[PET-OMat-S (machine-learned potential)] Mo4Cr (I4/m): elastic stiffness c44 = 87.43 GPa, Poisson's ratio (Hill) = 0.311, longitudinal sound velocity vl (polycrystalline) = 6.259 km s⁻¹, speed of sound (shear waves, polycrystal) = 3.277 km s⁻¹, Debye temperature derived from elastic moduli = 442.6 K
[HSE06] LiC2HO2 (P-1), (110) surface, 8.9 Å thick: theoretical smallest direct gap = 4.676 eV
[BEEF-vdW] TaNiGa (F-43m), neutral point defect V_Ga, supercell size: 24 atoms, reference: pure elements (remark: doubtful: it includes the strain energy of another functional's geometry): E_form = 4.06 eV
[LDA] PoO2 (Fm-3m): theoretical band-gap energy = 1.51 eV